{"formula": "β-Si3N4(0001) with 6.0 OH and 6.0 NH per nm²", "case": "Cl atom (bonded to Al; accepting an H bond from N, accepting 2 H bonds from O) of intact adsorbed AlMe2Cl, coverage 0.67 per nm²", "xc": "PBEsol ΔSCF on r2SCAN+rVV10 geometries", "remark": "its lab check passed, but had no case like this; the surface is metastable, as it has a lower form; a bond of the surface opens", "core-level Cl 2p3/2 binding energy (from the vacuum level of the adsorbate-free surface, calibrated to one measured line) [eV]": 203.86}
{"formula": "amorphous indium gallium zinc oxide with an atomic ratio of In:Ga:Zn = 2:3:1", "case": "Zn atom (bonded to 4 O; 1.46 Å from the defect) at an O vacancy with one H 3.9 Å away (charge -1; as H on metal; the missing O was bonded to 1 In, 2 Ga and 1 Zn; the metals nearest to the vacant site are Zn at 1.5 Å, Ga at 1.8 Å, Ga at 2.1 Å, Zn at 2.6 Å and In at 3.6 Å)", "xc": "r²SCAN", "remark": "not checked against measurements; a learned potential made the glass; metals trap two of the electrons, and in HSE06 such forms are almost never as stable as charge +1; without the cell's charged background, about 0.2 eV higher per unit of positive charge; with the core hole its sign may differ", "initial-state Zn 1s binding-energy shift (relative to its element's mean in the defect-free film) [eV]": 0.02, "initial-state Zn 1s binding-energy shift (relative to the same atom without the defect) [eV]": -0.38}